Computed values

DFT-r2SCAN predicts that Sn substituting for Ga in In3GaSe4 (P3m1) (1 in 4) (remark: doubtful: the moment doesn't fit the electron count, so bands are partly filled on this k-mesh) has a net spin magnetisation per cell of 0.555 μ_B and a largest single-site spin moment (m_max) of 0.102 μ_B.
DFT-PBE gives orthorhombic Co2FeMnP2 (Pmn21, orthorhombic) (remark: doubtful: it includes the strain energy of another functional's geometry) an enthalpy of mixing ΔH_mix from the Pnma end members MnCoP and FeCoP of 2.602 meV atom⁻¹.
revPBE predicts that the (11-20) surface of rhombohedral AgCo (R-3m, rhombohedral) (thickness t = 6.8 Å) (remark: doubtful: it includes the strain energy of another functional's geometry) has a surface energy γ of 1.15 J m-2.
DFT-r2SCAN predicts that the (11-20) surface of HfNbCN (R3m) (8.0 Å film) has a work function φ of 3.33 eV.